WC gives the lithium strontium nitride Li4SrN2 in I41/amd a mean atomic volume of 14.1 Å³/atom.